Computed values

formula	symmetry	system	measured	method	remark	net spin moment [μB per atom]
CuNi₂Pd₄Co	P4mm	under biaxial strain of +1% in the (001) plane	-	HSE06	doubtful: it relaxed to a cell whose proportions differ from the given one's by over 8%	0.70
LiUFe4As4	Cmmm	-	-	PBEsol+SOC	doubtful	0.00
NiBaS₂O₈	R3̄	-	-	HSE06	-	0.17
PtCo	P3̄m1	-	PtCo (tetragonal, P4/mmm): saturation moment per atom = 1.18 μB (low temperature)	LAK	-	1.17
MnNa₂F₆	P3̄1m	ferromagnetic order	-	r²SCAN+rVV10	-	0.33
GaZnV	P6₃/mmc	-	-	PBEsol	-	0.34
Ni7Cu2	C2/m	on the lattice of Pd7Cu2	-	r²SCAN	-	0.62
Ni3Co	P63/mmc	-	Co0.25Ni0.75 (alloy, Fm-3m): saturation moment per atom = 0.89 μB	HSE06	-	1.08
Cu₃NiCo	Imm2	-	-	LDA	-	0.35
NiPt₃MnFe	P4mm	-	-	LDA	not the ground state	1.00
Zn₅Cu₄Mn	P4/mmm	-	-	PBEsol	-	0.27
Fe2CrCSn	P4/mmm	-	-	rMGGAC	doubtful	0.51
NiPd₂Sc	P4/mmm	AFM stacking of FM (001) layers	-	PBEsol	-	0.00
Co5Al4	I4/mmm	-	-	MS-B86bl	-	0.78
NbVO₄	P4̄m2	-	-	PBEsol	-	0.33
KOsOCl4	C2/m	+1.6% uniaxial strain along [010]	-	MVS	doubtful: the k-mesh, or the interpolation on it, may be too coarse	0.15